Computed values

W₂Ru₃Ir₃ [P6̄m2, no. 187], Ta on the W site (site 1 of 2), 1 in 6 by DFT (r2SCAN) → average DOS within approximately ±0.4 eV of the Fermi level 0.587 states/eV per atom
Hf₂GaC [R3m, no. 160], Si on the Ga site, 1 in 7 by BEEF-vdW → average DOS within approximately ±0.4 eV of the Fermi level 0.343 states/eV per atom